Computed values

* AlCl₃ adsorbed on the clean Ru(0001) surface, coverage 0.99 per nm², reacted: split into AlCl2 (on Ru) and Cl (on Ru), 1 Al-Cl bond opened: r2SCAN+rVV10 (remark: this method missed its lab check; counts from the monomer, though the vapour can be largely dimers; other products may be lower) energy of reactive adsorption from the gas phase, negative for exothermic adsorption -2.96 eV
* BCl₃ on Si(100)(2×1) with a single OH and a single H on each dimer, the OH groups aligned on one side of the row, coverage 0.85 per nm², reacted: split into BOHCl2 (with OH from the surface, unbound) and Cl (on Si), 1 B-Cl bond opened: r2SCAN+rVV10 (remark: not checked against measurements; other products may be lower) energy of reactive adsorption from the gas phase, negative for exothermic adsorption -1.30 eV
* adsorbed WCl₅ on the hydroxylated (1̄11) surface of monoclinic HfO₂, with 2.3 terminal and 2.3 bridging OH groups per nm², coverage 0.76 per nm², reacted: split into WCl4 (on Hf and O) and Cl (on Hf), 1 W-Cl bond opened: rev-vdW-DF2//r2SCAN+rVV10 (remark: not checked against measurements; other products may be lower) energy of reactive adsorption from the gas phase, negative for exothermic adsorption -3.00 eV
* EtI adsorbed on bare W(110), coverage 0.88 per nm², reacted: split into C2H5 (on W) and I (on W), 1 I-C bond opened: vdW-DF2 (remark: the same calculation in r2SCAN+rVV10 missed its lab check; other products may be lower) energy of reactive adsorption from the gas phase, negative for exothermic adsorption -2.19 eV
* Hf(OMe)4 adsorbed on amorphous SiO2 with 4.1 F per nm², coverage 0.69 per nm², reacted: split into HfC3H9O3 (on O) and CH3O (on Si), 1 Hf-O bond opened: RPBE-D3//r2SCAN+rVV10 (remark: not checked against measurements; one small patch, and a learned potential made the glass; counts from the monomer, though the vapour can be largely dimers; the surface is metastable, as it has a lower form; other products may be lower) energy of reactive adsorption from the gas phase, negative for exothermic adsorption -1.30 eV
* Zr(NMe2)4 adsorbed on hydroxylated anatase TiO2(001), with 4.7 terminal OH per nm², coverage 0.78 per nm², reacted: ZrC8H26N4 (with H2 from the surface, on O): HSE06-D3//r2SCAN+rVV10 (remark: not checked against measurements; the real surface's reconstruction is left out; other products may be lower) energy of reactive adsorption from the gas phase, negative for exothermic adsorption -3.73 eV
* SiH₂Cl₂ on amorphous InGaZnO₄ with 6.9 OH/nm², coverage 0.86 per nm², reacted: split into SiH2Cl (on O) and Cl (on Ga), 1 Si-Cl bond opened: RPBE-D3//r2SCAN+rVV10 (remark: not checked against measurements; one small patch, and a learned potential made the glass; the surface is metastable, as it has a lower form; other products may be lower) energy of reactive adsorption from the gas phase, negative for exothermic adsorption -2.16 eV
* MoOCl4 adsorbed on bare cubic TaN(100), distorted, coverage 0.65 per nm², reacted: split into MoCl4 (on N and Ta) and O (on Ta), 1 Mo-O bond opened: rev-vdW-DF2 (remark: the same calculation in r2SCAN+rVV10 missed its lab check; the thin slab distorts; the surface is metastable, as it has a lower form; other products may be lower) energy of reactive adsorption from the gas phase, negative for exothermic adsorption -6.81 eV
* O₃ adsorbed on the clean Co(0001) surface, coverage 1.19 per nm², reacted: split into 3 × O (on Co), 2 O-O bonds opened: rev-vdW-DF2 (remark: the same calculation in r2SCAN+rVV10 missed its lab check; other products may be lower) energy of reactive adsorption from the gas phase, negative for exothermic adsorption -9.36 eV
* (benzene)(1,3-cyclohexadiene)ruthenium adsorbed on bare RuAl(110), coverage 1.00 per nm², reacted: split into RuC12H13 (on Al and Ru) and H (on Ru), 3 Ru-C and 1 C-H bonds opened: vdW-DF2 (remark: the same calculation in r2SCAN+rVV10 missed its lab check; other products may be lower) energy of reactive adsorption from the gas phase, negative for exothermic adsorption -1.10 eV
* SiBr4 adsorbed on bare α-Al2O3(0001), coverage 0.73 per nm², reacted: split into SiBr3 (on Al and O) and Br (on Al), 1 Br-Si bond opened: r2SCAN+rVV10 (remark: not checked against measurements; other products may be lower) energy of reactive adsorption from the gas phase, negative for exothermic adsorption -3.65 eV
* SiCl₄/GaAs(110)-(OH,H) with one OH on every top Ga and one H on every top As, coverage 0.74 per nm², reacted: split into SiOHCl3 (with OH from the surface, unbound) and Cl (on Ga), 1 Si-Cl bond opened: rev-vdW-DF2//r2SCAN+rVV10 (remark: not checked against measurements; the surface is metastable, as it has a lower form; other products may be lower) energy of reactive adsorption from the gas phase, negative for exothermic adsorption -1.75 eV
* SiHCl₃ on β-Ga₂O₃(010) with a fluorinated surface of 2.9 terminal and 8.7 bridging F per nm², coverage 0.73 per nm², reacted: split into SiHFCl2 (with F from the surface, on Ga) and Cl (on Ga), 1 Si-Cl bond opened: r2SCAN+rVV10 (remark: not checked against measurements; the surface is metastable, as it has a lower form; other products may be lower) energy of reactive adsorption from the gas phase, negative for exothermic adsorption -1.67 eV
* hexafluorobutadiene adsorbed on bare TiN(100), coverage 0.86 per nm², reacted: split into C4F5 (on Ti) and F (on Ti), 1 C-F bond opened: r2SCAN+rVV10 (remark: this method missed its lab check; other products may be lower) energy of reactive adsorption from the gas phase, negative for exothermic adsorption -4.10 eV
* H₂S over fluorinated c-In₂O₃(111) (bixbyite, 3.4 F_br per nm²), coverage 0.56 per nm², reacted: split into SH (on In) and H (on O), 1 S-H bond opened: r2SCAN+rVV10 (remark: not checked against measurements; other products may be lower) energy of reactive adsorption from the gas phase, negative for exothermic adsorption -1.08 eV
* tricarbonyl(1,3-cyclohexadiene)ruthenium adsorbed on bare β-Mo2N(001), coverage 0.69 per nm², reacted: split into RuC8H8O2 (on Mo and N) and CO (on Mo), 1 Ru-C bond opened: r2SCAN+rVV10 (remark: this method missed its lab check; the surface is metastable, as it has a lower form; other products may be lower) energy of reactive adsorption from the gas phase, negative for exothermic adsorption -4.39 eV
* EtSH adsorbed on hydroxylated hexagonal La2O3(0001), with 10.0 OH per nm², coverage 0.83 per nm², reacted: split into C2H5S (on La) and H (on O), 1 S-H bond opened: rev-vdW-DF2//r2SCAN+rVV10 (remark: not checked against measurements; one of several forms of this termination; the surface is metastable, as it has a lower form; other products may be lower) energy of reactive adsorption from the gas phase, negative for exothermic adsorption -1.03 eV
* NO on H-terminated Si₀.₅Ge₀.₅(100)-(2×1), with one H per dimer atom, coverage 0.82 per nm², reacted: its N on 1 Ge and 1 Si, inserted into a surface bond, and in the surface 1 Ge-Si bond opened: RPBE-D3//r2SCAN+rVV10 (remark: not checked against measurements; one random arrangement of the alloy; other products may be lower) energy of reactive adsorption from the gas phase, negative for exothermic adsorption -0.80 eV
* adsorbed SiH₃Cl on clean NiAl(110), coverage 1.08 per nm², reacted: split into SiH3 (on Ni) and Cl (on Al and Ni), 1 Si-Cl bond opened: rev-vdW-DF2 (remark: the same calculation in r2SCAN+rVV10 missed its lab check; other products may be lower) energy of reactive adsorption from the gas phase, negative for exothermic adsorption -1.19 eV
* adsorbed SiH₄ on clean RuO₂(110), coverage 0.85 per nm², reacted: split into SiH2 (on O and Ru), H (on O) and H (on Ru), 2 Si-H bonds opened: RPBE (remark: the same calculation in r2SCAN+rVV10 missed its lab check; the slab's magnetism is unchecked; other products may be lower) energy of reactive adsorption from the gas phase, negative for exothermic adsorption -2.31 eV
* clean beta-phase Si₃N₄(0001) substrate after SiH₂Cl₂ adsorption, coverage 0.67 per nm², reacted: split into SiH2Cl (on N and Si) and Cl (on Si), 1 Si-Cl bond opened: RPBE-D3//r2SCAN+rVV10 (remark: not checked against measurements; the surface is metastable, as it has a lower form; other products may be lower) energy of reactive adsorption from the gas phase, negative for exothermic adsorption -3.48 eV
* ZnEt2 adsorbed on bare wurtzite ZnO(10-10), coverage 0.54 per nm², reacted: split into ZnC2H5 (on O) and C2H5 (on Zn), 1 Zn-C bond opened: HSE06-D3//r2SCAN+rVV10 (remark: not checked against measurements; other products may be lower) energy of reactive adsorption from the gas phase, negative for exothermic adsorption -1.77 eV
* HBr on θ = 0.5 ML O (threefold hollows, 2×1) on Mo(110), coverage 0.89 per nm², reacted: split into Br (on Mo) and H (on Mo), 1 Br-H bond opened: vdW-DF2 (remark: not checked against measurements) energy of reactive adsorption from the gas phase, negative for exothermic adsorption -1.52 eV
* SiH₃(NiPr₂) adsorbed on Ir(111)-(2×2)-O with 0.25 ML O in fcc hollows, coverage 0.98 per nm², reacted: split into SiC6H14N (on Ir and O), 2 × H (on Ir) and OH (with O from the surface, unbound), 3 Si-H bonds opened: vdW-DF2 (remark: not checked against measurements; other products may be lower) energy of reactive adsorption from the gas phase, negative for exothermic adsorption -3.00 eV
* HCOOH(ads) on bare monoclinic-phase ZrO₂(1̄11), coverage 0.75 per nm², reacted: split into CHO2 (on Zr) and H (on O), 1 O-H bond opened: HSE06-D3//r2SCAN+rVV10 (remark: other products may be lower) energy of reactive adsorption from the gas phase, negative for exothermic adsorption -2.68 eV
* SiMeCl3 adsorbed on bare Rh(111), coverage 1.01 per nm², reacted: split into SiCH3Cl2 (on Rh) and Cl (on Rh), 1 Si-Cl bond opened: r2SCAN+rVV10 (remark: this method missed its lab check; other products may be lower) energy of reactive adsorption from the gas phase, negative for exothermic adsorption -2.69 eV
* InMe3 adsorbed on fluorinated rutile SnO2(110), with 4.7 terminal F and 4.7 bridging F per nm², coverage 0.78 per nm², reacted: split into InC2H6 (on F) and CH3 (on F), 1 In-C bond opened: r2SCAN+rVV10 (remark: not checked against measurements; electrons probably enter the slab's conduction band, so it's sensitive to the cell and method; depends on the slab's thickness) energy of reactive adsorption from the gas phase, negative for exothermic adsorption -2.14 eV
* adsorbed SF₆ on clean GaN(101̄0), coverage 1.01 per nm², reacted: split into SF3 (on N), F (on N) and 2 × F (on Ga), 3 S-F bonds opened: HSE06-D3//r2SCAN+rVV10 (remark: not checked against measurements; other products may be lower) energy of reactive adsorption from the gas phase, negative for exothermic adsorption -2.40 eV
* H2O adsorbed on bare AlN(10-10), coverage 1.08 per nm², reacted: split into OH (on Al) and H (on N), 1 O-H bond opened: r2SCAN+rVV10 (remark: not checked against measurements) energy of reactive adsorption from the gas phase, negative for exothermic adsorption -3.17 eV